{"compound": "Ag2CuAl2", "space_group": "R3m", "method": "PET-OMat-S (machine-learned potential)", "bulk modulus [GPa]": 96}
{"compound": "molybdenum", "method": "EAM (force field)", "bulk modulus [GPa]": 261, "measured": "bulk modulus 272.5 GPa (298 K, isothermal)"}
{"compound": "SrCdAsCl", "space_group": "Pmm2", "method": "SevenNet-l3i5+D3(BJ) (machine-learned potential)", "remark": "doubtful", "bulk modulus [GPa]": 51}
{"compound": "HfPt2CoSi4", "space_group": "Pm", "method": "PET-OMat-S (machine-learned potential)", "bulk modulus [GPa]": 150}
{"compound": "HfMnB", "space_group": "P-62m", "method": "MACE-MPA-0 (machine-learned potential)", "bulk modulus [GPa]": 229}
{"compound": "Rb2Sn2O5", "space_group": "P4/mmm", "method": "SevenNet-0 (machine-learned potential)", "bulk modulus [GPa]": 76}
{"compound": "PbRu2SnO6", "space_group": "P4/mmm", "method": "PET-OMat-S (machine-learned potential)", "bulk modulus [GPa]": 160}
{"compound": "MnPtAs", "space_group": "F-43m", "method": "GGA-PBEsol", "bulk modulus [GPa]": 141}